* InGa₇Sb₈ (space group #160): PBEsol shear modulus (Hill average) 28.25 GPa, Young's modulus (Hill average) 71.29 GPa, elastic constant C11 90.86 GPa, elastic constant C12 30.88 GPa, elastic constant C13 26.69 GPa, elastic constant C33 98.34 GPa
* HfZr₂O (space group #65): PBEsol bulk modulus 140 GPa